First-principles data

Task: estimate the rev-vdW-DF2 result for Al(C2H5)3Cl* + Cu* ⟶ Al(C2H5)2Cl* + Cu(C2H5)* on the mixed Al-Cu termination of the η2 phase of CuAl, (001) with axes b < c < a (remark: the saddle is only one stage's, and another may be higher; DFT didn't follow the whole path).
Answer: length of the breaking Al-C bond in the transition state 3.03 angstrom, C-Cu separation at the saddle point for the nascent bond 1.97 angstrom, magnitude of the TS imaginary frequency with the slab atoms held fixed 48 1/cm, q_Bader(ads) at the TS -0.92 e and ZPE(TS) − ZPE(reactant state) -0.04 eV

Q: What does TASK on r2SCAN geometries give for Zn-substituted AlAs (F-43m, Al-site dopant fraction 6.25%, dopant concentration 1.4×10²¹ cm⁻³) (periodic charge-neutral doping, pristine r2SCAN lattice constants, SOC not included) (remark: not checked against measurements)?
A: The dopant scattering strength for holes 0.18 eV from the band edge at scattering vector 0.78 Å⁻¹, as rms matrix element times cell volume is 89 eV Å³.

Task: estimate the DFT-r2SCAN result for a Ga atom (bonded to 4 O; 3.67 Å from the defect) at interstitial H (charge +1; as a hydroxyl; nearest metals Ga at 2.4 Å, Zn at 2.5 Å, Zn at 2.5 Å, Ga at 2.6 Å and Ga at 2.8 Å) in amorphous ternary oxide containing gallium and zinc in a mole ratio of 5 to 1 (remark: not checked against measurements; a learned potential made the glass; without the cell's charged background, about 0.2 eV higher per unit of positive charge; with the core hole its sign may differ).
Answer: Ga 1s binding energy shift in the initial-state approximation, relative to the Ga mean in the pristine film 0.34 eV and Ga 1s BE shift (initial state only, same atom, defective minus pristine) 0.09 eV

Q: What does DFT-PBEsol give for an isolated Nb adatom at a close-packed step edge of Mo(110) (remark: the same calculation in r2SCAN+rVV10 missed its lab check on metal adatoms)?
A: The energy change on adsorbing a free atom at the step's foot (negative if bound) is -7.681 eV.

Q: What does transition-state theory with Eckart tunneling on ωB97M-V//ωB97X-D3(BJ) give for the vapor-phase ligand metathesis of WH2(CH3)4 with SiH4 giving WH3(CH3)3 and SiH3CH3 (remark: not checked against measurements; part of the path wasn't followed, so the barrier may be higher)?
A: The log₁₀ of the rate coefficient in cm³ molecule⁻¹ s⁻¹ at 100 °C in the high-pressure limit is -21.1, the log₁₀ of the rate coefficient in cm³ molecule⁻¹ s⁻¹ at 200 °C in the high-pressure limit is -19.8, the log₁₀ of the rate coefficient in cm³ molecule⁻¹ s⁻¹ at 300 °C in the high-pressure limit is -18.9 and the log₁₀ of the rate coefficient in cm³ molecule⁻¹ s⁻¹ at 400 °C in the high-pressure limit is -18.2.

Task: estimate the HSE06 on r2SCAN geometries result for Se-substituted GaP (F-43m, P-site dopant fraction 6.25%, dopant concentration 1.5×10²¹ cm⁻³) (periodic charge-neutral doping, pristine r2SCAN lattice constants, SOC not included) (remark: not checked against measurements).
Answer: doped-to-undoped band velocity ratio at the Fermi surface, corrected for supercell band folding 1.01, spectral weight retained by the unfolded band at E_F 90 %, Se-derived fraction of the band at the Fermi level E_F 4.5 % and wavefunction weight of the undoped band on the replaced atom at k_F 2.4 %

Task: estimate the HSE06 on r2SCAN geometries result for an O atom (bonded to 3 Ga; 3.45 Å from the defect) at an O vacancy holding two H (charge +2; as one H on metal and a hydroxyl; the missing O was bonded to 3 Ga; nearest metals Ga at 1.9 Å, Ga at 2.3 Å, Ga at 2.5 Å, Ga at 2.7 Å and Ga at 2.9 Å) in amorphous Ga2O3 (remark: such values missed their lab check; a learned potential made the glass).
Answer: electric quadrupole coupling constant C_Q of the O-17 nucleus 5.32 MHz

Task: estimate the ωB97M-V/SMD//B3LYP-D4 result for aqueous Nb-O scission with HCl as the etching species (NbO(OH)2-ONbO(OH)2 cluster for Nb2O5) (1 M pre-complexed etchant, +3 explicit H2O, new metal-ligand bond forms first) (remark: this method missed its lab check; the change with temperature is unreliable; the metal has fewer neighbors than in many solids, so may react far more easily than its film; the metal may hold too few waters; ωB97M-V's barriers on metals are below measured ones; forms with a further bridge, which can be much lower, were left out).
Answer: largest free energy barrier at 80 °C measured from the reactants or any preceding minimum 38.6 kJ/mol and log10 of the pseudo-first-order Eyring rate constant per bond in s⁻¹ at 80 °C and 1 mol/L preassociated etchant 7.2

Task: estimate the PBEsol on r2SCAN geometries result for an excess La atom in non-crystalline CaMgSi2O6 (q = +1, midgap Fermi level, mean over the most stable site in each supercell) (remark: not checked against measurements; a learned potential made the glass).
Answer: solution energy with respect to elemental bulk La -2.67 eV and E_sol (ref. free La atom) -7.41 eV

Q: What does PBE0-D3(BJ)//ωB97X-D3(BJ) give for the gas-phase reaction Mo(cyclo[CH2CHCHCHCHCHCH])(CO)2 + Si(OH)3(Si(OH)3) → Mo(cyclo[CH2CHCHCHCHCHCH])(Si(OH)3)2(CO)2 (second reactant: a molecular model of an oxygen vacancy, which is an Si-Si bond; surface modeled: silica) (remark: not checked against measurements)?
A: The reaction enthalpy ΔH_r (298 K) is -162.2 kJ/mol.

Task: estimate the harmonic transition-state theory on rev-vdW-DF2 result for the reaction SiH(CH3)3* → Si(CH3)3* + H* on Ru(0001) precovered with 9.8 O per nm² (1.02 nm² cell) (remark: this method missed its lab check on clean surfaces' barriers; any barrier to entering the layer is left out; may be too fast, as any rise to the separated fragments isn't counted).
Answer: base-10 logarithm of the reaction probability per incident gas molecule at 300 °C, if not blocked by the layer 0.0

Q: What does DFT-r2SCAN give for a nearest-neighbor N_O–La_Hf pair in ordered Hf0.5Zr0.5O2 in No. 7 (ferroelectric orthorhombic phase with alternating (001) planes of Hf and Zr, q = +2, at the O site neighboring 2 Hf at 2.12–2.24 Å and 2 Zr at 2.15–2.26 Å)?
A: The O Bader charge (one atom, 2.3 Å from the defect center) is -1.33 e, the O QTAIM charge (single atom, 2.4 Å from the defect centre, lower-valued of 2 site types there) is -1.33 e, the Bader charge on a single O atom at 2.4 Å from the defect centre, the higher of 2 distinct values there is -0.88 e, the O Bader charge (one atom, 2.6 Å from the defect center) is -0.93 e, the Hf Bader charge (one atom, 2.6 Å from the defect center) is 2.56 e and the Zr Bader charge (one atom, 2.7 Å from the defect center) is 2.62 e.

Q: What does rev-vdW-DF2 give for CH2CH2C(O)CHCCCH(ads) on Ir(100)?
A: The shortest C-Ir distance (adsorbate C, surface Ir) is 2.08 angstrom, the shortest O-Ir distance (adsorbate O, surface Ir) is 2.02 angstrom, the d_max(C-C) within the adsorbate is 1.53 angstrom and the intra-adsorbate C–O bond length is 1.35 angstrom.

Q: What does r2SCAN + one-dimensional multiphonon theory with HSE06 coupling give for a nearest-neighbor H_i–P_Si pair in alpha-quartz SiO2 (total spin moment of 1 μB in the +1 charge state and 0 μB in the 0 charge state, with a metastable structure in the 0 charge state) (remark: it has rearranged away from the named sites; one charge is never the lowest (negative U); one vibration describes it poorly; depends on where the coupling is taken; such values missed their lab check badly, and real capture can be far faster)?
A: The direct multiphonon-emission cross section for valence-band hole capture at room temperature, q = 0 is 6.1e-16 cm².

Task: estimate the ωB97X-D3(BJ) result for the gas-phase addition VOCl3 + SiH2Cl2 → V(SiH2ClO)Cl4.
Answer: ΔS of reaction at 1 bar and 298 K -159.9 J/(mol K) and ΔZPE of reaction 3.0 kJ/mol

Task: estimate the HISS result for the Ta_i defect in β-Si3N4 in No. 176 (net spin moment: 3 μB for charge +2, 2 μB for charge +1) (remark: such barriers missed their lab check, and real ones can be far lower).
Answer: Marcus activation energy for electron capture by the defect in charge state +2 1.89 eV